{"formula": "O* + NH* → N* + OH* on Ru(10-11)", "xc": "optB88-vdW//rev-vdW-DF2", "remark": "the same calculation in rev-vdW-DF2 missed its lab check", "activation energy relative to the separately adsorbed reactants [eV]": 1.43}
{"formula": "elementary step *MoOCl3 + *BH2 → *MoOCl2 + *BH2Cl on the Mo(110) surface", "xc": "rev-vdW-DF2", "remark": "this method missed its lab check; only an estimate, as no saddle converged", "activation energy relative to the separately adsorbed reactants [eV]": 1.08}